Calculated properties

Crystal; Space group; Case; Method; Remark; Result; measured
Cu2NiSn; Pmn21; (100) surface, 4.3 Å film; DFT (PBEsol); -; surface energy per unit area 1.24 J/m²; -
ReO3-type AlF3; -; -; r2SCAN meta-GGA; doubtful; orientationally averaged effective hole mass (harmonic average) 2.229 m₀; -
ordered Ta0.5Nb0.5N; Pmm2; -; DFT (PBEsol); -; "electronic density of states near the Fermi level (within about 0.4 eV) 0.093 states/eV per atom; Voigt–Reuss–Hill shear modulus 243.1 GPa; isotropic Young's modulus in the Voigt–Reuss–Hill (VRH) scheme 592.6 GPa; polycrystalline Poisson's ratio ν (Hill average) 0.219"; -
CaCuAlSb2; P3m1; (11-20) slab, 4.4 Å thick layer; MACE-MPA-0 (machine-learned potential); -; surface energy per unit area 0.40 J/m²; -
CsRbAu2Se2; -; slab model of the (010) surface, ~11 Å thick, indexed on the ordered crystal's axes; DFT (PBE); -; E_vac − E_VBM 4.03 eV; -
α-Si3N4; P31c; C substituting for N (site 2 of 4), 1 in 16; MACE-MPA-0 (machine-learned potential); -; substitution energy E_sub 2.81 eV; -
Sn3ZnO4; I4mm; freestanding sheet, 2-layer; DFT-LDA; -; calculated band gap E_g 1.60 eV; -
PtNiGe2; Pmn21; (100) surface, 3.6 Å film; PET-MAD-S 1.6 (machine-learned potential); -; surface energy per unit area 0.98 J/m²; -
CdZn4S4Se; R3m; -; DFT (PBE); -; lowest optical phonon frequency at Γ (imaginary shown as negative) 30.50 cm-1; -
SnGeSi8C10; Pm; -; HSE06 hybrid DFT; -; calculated band gap E_g 1.92 eV; -
NiAs-type MnSb; P63/mmc; -; DFT (PBE); -; "length of lattice vector a 4.091 angstrom; c-axis length 5.597 angstrom; ρ 7.234 g/cm^3; average nearest-neighbor distance 2.745 angstrom; shortest interatomic distance d_min 2.745 angstrom"; a = 4.12, c = 5.784 Å (NiAs type), density 6.9 g/cm³ (hexagonal, 298 K)
Cu2InGaO4; P-3m1; -; MACE-MPA-0 (machine-learned potential); -; volume 12.9 Å^3/atom; -
PbGe7; P3m1; neutral interstitial germanium, germanium-rich, 32 atoms/cell; DFT (PBE); -; formation energy E_f 1.03 eV; -
SrCu2Ge2; I4/mmm; -; SevenNet-l3i5 (machine-learned potential); -; volume 18.9 Å^3/atom; -
FeAlF5; Immm; -; DFT-LDA; -; net spin moment 0.57 μ_B/atom; -
TiW; P21/m; neutral N interstitial, 32-atom cell; r2SCAN meta-GGA; -; electronic density of states near the Fermi level (within about 0.4 eV) 1.020 states/eV per atom; -
Cs6O2ICl; P-6m2; (11-20) slab, 16.2 Å thick layer; DFT-LDA; doubtful: it includes the strain energy of another functional's geometry; surface energy per unit area 0.13 J/m²; -
SnGeSSe3; Pm; neutral selenium monovacancy (site 2 of 6), 24 atoms/cell; r²SCAN+rVV10; -; calculated E_gap (HOMO-LUMO) 0.024 eV; -
HfFePb; P-62m; -; MS2; -; "electronic density of states near the Fermi level (within about 0.4 eV) 0.597 states/eV per atom; near-E_F spin polarization 4.50 %; maximum local spin moment 1.330 Bohr magnetons"; -
CoAu3; Pm-3m; -; DFT (PBE); not the ground state; volume 16.7 Å^3/atom; -
ordered Hf0.5Zr0.5S2; C2/m; freestanding sheet, 3-layer; DFT (PBEsol); -; calculated band gap E_g 0.90 eV; -
CaMgTe2; P3m1; (11-20) surface, 11.8 Å film; DFT (PBEsol); -; surface energy per unit area 0.30 J/m²; -
W2MoSi6; C2/m; (1 0 0) slab, 15.6 Å thick layer; WC; -; E_vac − E_F 4.49 eV; -
ordered Mg0.5Zn0.5Se; R-3m; (10-10) slab, 5.5 Å thick layer; DFT (PBEsol); -; E_vac − E_VBM 5.05 eV; -